DFT results

crystal & symmetry & functional & shear modulus μ [GPa] & Young modulus [GPa] \\
\hline
cubic MgMo$_{2}$O$_{7}$ (magnesium dimolybdate) & Pa$\bar{3}$ & DFT (r2SCAN) & 22 & 53 \\
trigonal TaNbC & P$\bar{3}$m1 & DFT (r2SCAN) & 118 & 306 \\
orthorhombic CaV$_{3}$O$_{4}$ & Pmma & r2SCAN+U & 95 & 238 \\
tetragonal Ba$_{4}$Nb$_{9}$O$_{16}$ & I4/mmm & DFT (r2SCAN) & 100 & 252 \\
trigonal K$_{2}$Zr$_{4}$O$_{3}$N$_{3}$ & P$\bar{3}$m1 & DFT (r2SCAN) & 88 & 218 \\
hexagonal BeCo$_{3}$Al$_{8}$O$_{16}$ & P6$_{3}$mc & r2SCAN+U & 112 & 286 \\
monoclinic Sc$_{2}$Ti$_{4}$N$_{5}$ & C2/m & DFT (r2SCAN) & 151 & 368 \\
trigonal MgCr$_{2}$N$_{3}$ & P$\bar{3}$m1 & DFT (r2SCAN) & 163 & 397 \\
Sc2Zr2Mn3Ni3Ru2 & P-6m2 & DFT (r2SCAN) & 66 & 170 \\
rhombohedral CaY$_{3}$Al$_{8}$ & R3m & DFT (r2SCAN) & 60 & 144 \\
orthorhombic Y$_{2}$CoCuGa$_{2}$ & Pmc2$_{1}$ & DFT (r2SCAN) & 44 & 111 \\
tetragonal CoNi$_{2}$Rh$_{2}$IrPt$_{4}$ & P4mm & DFT-PBEsol & 135 & 347 \\